trigonal In3GaN4 [P3m1] by DFT-PBEsol => mean atomic volume 14 Å^3/atom
rhombohedral HgSnCO [R3m], +5.4% shear strain between [1-100] and [0001] by MACE-MPA-0 (machine-learned potential) => energy difference ΔE with respect to the unstrained lattice 4.810 meV atom⁻¹, shear stress 1.639 GPa
PbTiO3 [Amm2], on the lattice of PbZrO3 by GW (G0W0@PBE) => calculated band gap E_g 4.1 eV
cubic PbZrO3 by DFT (r2SCAN) => enthalpy of formation -2.7 eV atom⁻¹
trigonal MnWSb2 [P-3m1] by DFT-PBEsol (remark: doubtful: it relaxed to a cell whose proportions differ from the given one's by over 8%) => mean atomic volume 19 Å^3/atom
hexagonal B2NP [P-6m2] by PBE+D3(BJ) => effective mass of electrons 0.11 m₀
Zr2Ge2SeO [P4mm] by DFT-PBE => mean atomic volume 17 Å^3/atom
Z-phase NbCrN, +2.4% biaxial strain in the (001) plane by LAK => calculated band gap E_g 0.0 eV
monoclinic B5NP4 [Cm] by PBE+D3(BJ) => effective mass of electrons 0.38 m₀
monoclinic ZrGeSi2O8 [P2/m] by DFT (r2SCAN) => m_h* (harmonic average over directions) 1.581 m₀
SnSb [P4/mmm], +1.5% uniaxial strain along [110] by PET-OMAD-S (machine-learned potential) => energy difference ΔE with respect to the unstrained lattice 0.853 meV atom⁻¹, stress along the uniaxial loading direction (positive for tension) 0.640 GPa
monoclinic TaSbO5 [Pm] by MACE-MPA-0 (machine-learned potential) (remark: doubtful) => mean atomic volume 14 Å^3/atom